Simulation summary

According to binary-encounter-Bethe (BEB) theory on G0W0 levels//ωB97X-D3(BJ), gaseous AlH2(SiH3) (name: dihydrido(silyl)aluminium) (remark: not checked against measurements) has a total electron-impact ionization cross section at 12 eV of 0.488 Å², a total electron-impact ionization cross section at 15 eV of 2.07 Å², a total electron-impact ionization cross section at 20 eV of 4.70 Å², a total electron-impact ionization cross section at 30 eV of 7.72 Å², a total electron-impact ionization cross section at 50 eV of 9.21 Å² and a total electron-impact ionization cross section at 70 eV of 9.02 Å². According to DFT-PBEsol, a cluster of 4 Pd atoms on a single layer of 1T-HfS$_{2}$ (lowest-lying isomer found, unreacted with the support) (remark: the same calculation in r2SCAN+rVV10 missed its lab check) has a cluster binding energy per atom vs. separated adatoms on the surface (positive = bound) of -0.35 eV, a reaction energy for cluster(N) → cluster(N−1) + isolated adatom, all adsorbed of -0.63 eV, an excess energy per atom relative to the bulk metal of 0.76 eV and an average binding energy per atom of the supported cluster, free-atom reference (positive = bound) of 3.69 eV. At the rev-vdW-DF2//r2SCAN+rVV10 level, the reaction Cl* + H* → HCl(g) (recombinative desorption) at two bonded surface atoms (In-Cl and P-H) on otherwise clean 2×2-reconstructed InP(111)A (periodic surface cell, 1.80 nm²) (remark: r2SCAN+rVV10 missed its lab check on barriers) shows a reaction barrier of 1.06 eV, an E$_{b}$,rev referenced to the adsorbed products of 0.14 eV and an overall kinetic barrier for reaction and desorption (largest cumulative climb between any state and a later one) of 1.23 eV. At the DFT (r2SCAN) level, an In atom (bonded to 5 O; 3.88 Å from the defect) at an O vacancy holding two H (charge +2; as one H on metal and a hydroxyl; the missing O was bonded to 1 In and 2 Ga; nearest metals Ga at 2.0 Å, Ga at 2.1 Å, In at 2.4 Å, In at 3.0 Å and Ga at 3.7 Å) in non-crystalline In-Ga oxide of metal composition In:Ga = 2:1 (remark: such values missed their lab check, which had only other elements; a learned potential made the glass) shows a ¹¹⁵In quadrupolar coupling constant C_Q of 131 MHz and an electric-field-gradient (EFG) asymmetry η of 0.72. According to binary-encounter-Bethe (BEB) theory on G0W0 levels//ωB97X-D3(BJ), gaseous InOBr (name: bromooxoindium) (remark: not checked against measurements) has a total electron-impact ionization cross section at 10 eV of 0.0459 Å², a total electron-impact ionization cross section at 12 eV of 0.510 Å², a total electron-impact ionization cross section at 15 eV of 2.03 Å², a total electron-impact ionization cross section at 20 eV of 4.29 Å², a total electron-impact ionization cross section at 30 eV of 7.11 Å² and a total electron-impact ionization cross section at 50 eV of 9.57 Å². According to r2SCAN on HSE06 geometries, C on Si's site next to interstitial Na in α-quartz SiO2 (P3221) (charge 0, spin 1/2, about C1 symmetry, nucleus: C with 3 O at 1.32 to 1.38 Å, part of the defect and with the most spin) has a Voronoi spin population of the atom of 0.678 electrons. At the LAK on r2SCAN geometries level, a Zn atom (bonded to 4 O; 3.89 Å from the defect) at an O vacancy (charge 0; the missing O was bonded to 1 Ga and 2 Zn; nearest metals Zn at 1.6 Å, Zn at 1.6 Å, Ga at 1.6 Å, Zn at 3.3 Å and Zn at 3.4 Å) in non-crystalline Ga-Zn oxide of metal composition Ga:Zn = 1:2 (remark: such values missed their lab check; a learned potential made the glass) shows a nuclear quadrupole coupling constant C_Q of ⁶⁷Zn of 24.5 MHz. At the DFT-PBEsol level, Sb diffusion along the Σ5 (210)[001] symmetric tilt grain boundary in fcc Ir (remark: the same calculation in r2SCAN missed its lab check) shows a substitutional antimony energy relative to the most stable antimony state there of 0.00 eV, a substitutional antimony–iridium vacancy pair energy relative to the most stable antimony state there of 0.18 eV and an energy penalty for Sb as an interstitial or interstitialcy relative to its most stable state there of 1.83 eV.